First-principles data

PET-OMAD, anharmonic (SCPH), static frequency at 300 K, on a structure that the potential relaxed and DFT didn't gives fresnoite (Ba2TiSi2O8) (temperature: 300) a static frequency of the lowest Γ-point optical phonon at 300 K from SCPH with a machine-learned potential of 35 cm^-1.
PET-OMAD, anharmonic (SCPH), static frequency at 300 K, on a structure that the potential relaxed and DFT didn't gives Hf3AlN in Cmcm, orthorhombic (temperature: 300) a static frequency of the lowest Γ-point optical phonon at 300 K from SCPH with a machine-learned potential of 82 cm^-1.
PET-MAD, anharmonic (SCPH), static frequency at 300 K, on a structure that the potential relaxed and DFT didn't predicts that Sc3NiSi3 in C2/m, monoclinic (temperature: 300) has a static frequency of the lowest Γ-point optical phonon at 300 K from SCPH with a machine-learned potential of 100 cm^-1.
PET-MAD, anharmonic (SCPH), static frequency at 300 K, on a structure that the potential relaxed and DFT didn't gives CsCu3TiSe4 in P21/m, monoclinic (temperature: 300) a static frequency of the lowest Γ-point optical phonon at 300 K from SCPH with a machine-learned potential of 34 cm^-1.